DFT results

MS1 run on Ti2TaOs [No. 123] finished: density of states within about 0.2 eV of the Fermi energy = 0.863 states/eV per atom, mean carrier speed at the Fermi energy = 4.002 10⁵ m/s
DFT-PBEsol run on FePd8 [I4/mmm], on the lattice of FeCo8 finished: density of states within about 0.2 eV of the Fermi energy = 0.843 states/eV per atom, DOS spin polarization near E_F = -3.47 %, maximum local spin moment = 2.817 μB